Simulation summary

crystal; case; functional; remark; C_Q (e²qQ/h) of ⁶⁷Zn [MHz]
InGaZnO₄ in the amorphous state; Zn atom (bonded to 4 O at 1.90 to 2.01 Å), pristine structure from quench run 6; r2SCAN with semicore states; "such values missed their lab check; a learned potential made the glass"; -21.5
a-In-Zn-O (cation ratio In:Zn = 1:1); "Zn atom (bonded to 5 O; to 4 O without the defect; 3.95 Å from the defect) at interstitial H (charge -1; as a hydroxyl; nearest metals In at 2.6 Å, In at 2.6 Å, Zn at 2.7 Å, In at 2.7 Å and In at 2.9 Å)"; LAK on r2SCAN geometries; "such values missed their lab check; a learned potential made the glass; it may ionize in a larger cell; metals trap two of the electrons, and in HSE06 such forms are almost never as stable as charge +1"; 11.0